Simulation summary

* In2(NO2)Cl5 (C2, #5): rev-vdW-DF2 average volume per atom 24 Å³/atom
* VGeSb (P4/nmm, #129): r²SCAN root-mean-square band velocity at EF 2.78 10⁵ m/s, largest plasma frequency divided by the smallest 1.17
* HfMoP (I4/mmm, #139): r²SCAN fraction of incident solar radiation absorbed by a flat surface 40 %, Q_LSP (−ε′/ε″) at 450 nm 0.00, reflectance at 450 nm 55 %, polarization contrast in reflectance at 450 nm 1 points
* CdZnOF2 (Cc, #9): the Wannier-Mott model (on r2SCAN's masses and permittivity) exciton binding energy Eb (Wannier–Mott model) 0.302 eV, a_exc (Wannier-Mott) 7.3 Å
* LuAgTe2 (I41/amd): r2SCAN+rVV10 crystal density 8.01 g/cc, decomposition energy ΔEd (compound minus competing phases) 79 meV per atom, E_coh 4.11 eV atom⁻¹; vs experiment: LuAgTe2 (trigonal, CuScS2 type, P3m1): density 8.06 g/cm³ (X-ray)
* YCuSnS3 (Cmcm, #63): r²SCAN crystal density 4.79 g/cc, decomposition energy ΔEd (compound minus competing phases) 50 meV per atom, E_coh 4.54 eV atom⁻¹
* KTl2F3 (I4/mmm): r2SCAN+rVV10 average volume per atom 20 Å³/atom
* B1 BaTe: HSE06 calculated smallest direct gap 2.71 eV